First-principles data

HSE06 predicts that defect complex of an oxygen vacancy and an added nitrogen atom near the a-Al2O3/a-In3GaZn2O8 heterointerface (d_int = 2.6 Å (in a-In3GaZn2O8, from interface #1)) (remark: one site in one model; the defect moves or rebonds away from this site; a lower structure may be missing; includes a wider rearrangement of the stack; not checked against measurements) has a reaction energy for defect passivation using N2 molecules as source or sink of atoms, Fermi level at the middle of the amorphous In3GaZn2O8 band gap (exothermic negative) of 2.38 eV and an energy change on passivation from NH3, evolving 3/2 H2, with the Fermi level at midgap of amorphous In3GaZn2O8 (exothermic < 0) of 3.49 eV.